Calculated properties

DFT-r2SCAN gives N incorporated on the O sublattice in LiFeC₂O₆ [R-3, no. 148] (1 out of 24) (remark: not the ground state) a total spin moment per cell of 19 Bohr magnetons and a largest on-site spin moment of 4.106 Bohr magnetons. DFT-HSE06 predicts that the TaNiSi (11-20) surface [R-3m, no. 166] (t_film = 7.7 Å) has a calculated E_g of 0.00 eV. mBEEF predicts that a neutral Rh-on-Nb antisite in NbRh₂Pt [P4/mmm, no. 123] (32-site supercell, all Δμ = 0 relative to the elemental phases) (remark: doubtful: it includes the strain energy of another functional's geometry) has an E_f of 3.18 eV. DFT-r2SCAN gives MoRh₅Ga₄ [P4/mmm, no. 123] a volume of 13.7 Å³ per atom. DFT-r2SCAN gives Nb₃S₄ [P-3m1, no. 164] a DOS within ~0.4 eV of E_F of 0.297 states/eV per atom. rev-vdW-DF2 gives the neutral Mo vacancy (next to 3 S and 3 Se) in TaMoS₃Se [P3m1, no. 156] (36 atoms/cell) a DOS within ~0.4 eV of E_F of 0.522 states/eV per atom. r2SCAN+SOC predicts that Zr₄TaN₄ [I4/m, no. 87] has an enthalpy of formation of -1.67 eV atom⁻¹. DFT-PBEsol predicts that the neutral Cl self-interstitial in CsCu₂Cl₂I [P2₁/m, no. 11] (24-site supercell, all Δμ = 0 relative to the elemental phases) (remark: doubtful) has an E_f of 0.10 eV.